1. bare m-ZrO2(-111) surface, etch step NF3(g) → 2 F (each on 1 Zr) + F (on 2 Zr) + N (on 1 O), which forms NO, with the surface's Zr-O and Zr-O parted, where the NO is held as a cation (NF3 breaking its N-F bond), 1.33 nm² cell: r2SCAN+rVV10 F-N separation at the saddle point (bond broken in the reaction) 1.71 Å, ω_imag at the TS, lower bound on its absolute value 177 cm^-1